DFT results

DFT-r2SCAN gives monoclinic MgNiO2(OH)2 in Pm (NM calculation) a bulk modulus of 145 GPa.